DFT results

- Zn diffusion along the (10-12)[1-210] symmetric tilt grain boundary in hcp Ru: DFT-PBEsol (remark: the same calculation in r2SCAN missed its lab check) energy of Zn in the substitutional position above its ground-state configuration there 0.00 eV, energy difference between the substitutional Zn–vacancy pair on Ru sites and the most stable state of Zn there 1.45 eV, energy of interstitial or interstitialcy Zn above the most favourable Zn configuration there 3.88 eV
- Zn diffusion along the coincidence interface of Ru(0001) with Ti-terminated TiN(111), matched at 16:13 surface cells, rotated by 13.9°, TiN strained by 0.3% and 0.3%: DFT-r2SCAN (remark: this method missed its lab check; an idealized interface) energy of Zn in the substitutional position above its ground-state configuration there 0.00 eV, energy difference between the substitutional Zn–vacancy pair on Ru sites and the most stable state of Zn there 1.50 eV
- Zn diffusion along the Σ13 (320)[001] symmetric tilt grain boundary in fcc Cu: DFT-r2SCAN (remark: this method missed its lab check) energy of Zn in the substitutional position above its ground-state configuration there 0.00 eV, energy difference between the substitutional Zn–vacancy pair on Cu sites and the most stable state of Zn there 0.23 eV, energy of interstitial or interstitialcy Zn above the most favourable Zn configuration there 0.28 eV